{"compound": "the 180° domain wall on (100) in polar orthorhombic (Pca21) ZrO2", "system": "with the tetragonal pattern kept and the polar layers shifted by half a cell, at -2% biaxial strain across the polar axis", "method": "r²SCAN", "remark": "not checked against measurements", "wall energy [mJ/m²]": 401.2, "barrier for the whole wall to move one step (with oxygen staying in its cation tetrahedron) [mJ/m²]": 4.1, "change in polarization across the wall (with oxygen staying in its cation tetrahedron) [μC/cm²]": 118.0}
{"compound": "180-degree domain wall lying in (010) in ferroelectric Pca21 Hf0.5Zr0.5O2", "system": "with the tetragonal pattern kept and the polar layers in register, cations ordered in planes that alternate along c, at -2% biaxial strain across the polar axis", "method": "LDA on r2SCAN+rVV10 geometries", "remark": "not checked against measurements", "wall energy [mJ/m²]": 386.9, "barrier for the whole wall to move one step (with oxygen staying in its cation tetrahedron) [mJ/m²]": 68.8}
{"compound": "180-degree domain wall lying in (110) in ferroelectric Pca21 HfO2", "system": "with the tetragonal pattern reversed and the polar layers shifted by half a cell", "method": "GGA-PBEsol", "remark": "not checked against measurements", "wall energy [mJ/m²]": 740.5, "barrier for the whole wall to move one step (with oxygen staying in its cation tetrahedron) [mJ/m²]": 132.2, "change in polarization across the wall (with oxygen staying in its cation tetrahedron) [μC/cm²]": 108.7}